Calculated properties

ordered ZnSe0.8S0.2 [R3m, No. 160] was studied in Boltzmann equation in r2SCAN+rVV10, where its share of the lattice thermal conductivity that is tunnelling between modes at 300 K by the Boltzmann equation in r2SCAN equals 1.00 %, its ratio of the best direction's lattice thermal conductivity to the worst's at 300 K by the Boltzmann equation in r2SCAN equals 1.16, its lattice thermal conductivity in its worst direction at 300 K by the Boltzmann equation in r2SCAN equals 13.68 W/(m K), its mean width of the phonons, as a share of their frequency, at 300 K by the Boltzmann equation in r2SCAN equals 1.40 % and its mean lattice thermal conductivity at 300 K by the Boltzmann equation in r2SCAN equals 15.19 W/(m K). langasite-type Ca3Al3NbSi2O14 was studied in Boltzmann equation in r2SCAN, where its share of the lattice thermal conductivity that is tunnelling between modes at 300 K by the Boltzmann equation in r2SCAN equals 44.00 %, its ratio of the best direction's lattice thermal conductivity to the worst's at 300 K by the Boltzmann equation in r2SCAN equals 1.24, its lattice thermal conductivity in its worst direction at 300 K by the Boltzmann equation in r2SCAN equals 1.69 W/(m K), its mean width of the phonons, as a share of their frequency, in r2SCAN at 300 K equals 3.9 % and its mean lattice thermal conductivity at 300 K by the Boltzmann equation in r2SCAN equals 1.83 W/(m K). Within Boltzmann equation in r2SCAN, zircon-type YVO4 is found to have a share of the lattice thermal conductivity that is tunnelling between modes at 300 K by the Boltzmann equation in r2SCAN of 4.95 %, a ratio of the best direction's lattice thermal conductivity to the worst's at 300 K by the Boltzmann equation in r2SCAN of 1.42, a lattice thermal conductivity in its worst direction at 300 K by the Boltzmann equation in r2SCAN of 8.09 W/(m K), a mean width of the phonons, as a share of their frequency, at 300 K by the Boltzmann equation in r2SCAN of 1.89 % and a mean lattice thermal conductivity at 300 K by the Boltzmann equation in r2SCAN of 9.23 W/(m K). In experiments on YVO4 (I41/amd), the thermal conductivity is 7 W/(m K) (single crystal, along a, undoped, approximate literature average). Al2SiSe [I-42d, No. 122] was studied in Boltzmann equation in r2SCAN, where its share of the lattice thermal conductivity that is tunnelling between modes at 300 K by the Boltzmann equation in r2SCAN equals 0.79 %, its ratio of the best direction's lattice thermal conductivity to the worst's at 300 K by the Boltzmann equation in r2SCAN equals 1.06, its lattice thermal conductivity in its worst direction at 300 K by the Boltzmann equation in r2SCAN equals 17.34 W/(m K), its mean width of the phonons, as a share of their frequency, at 300 K by the Boltzmann equation in r2SCAN equals 0.77 % and its mean lattice thermal conductivity at 300 K by the Boltzmann equation in r2SCAN equals 18.05 W/(m K).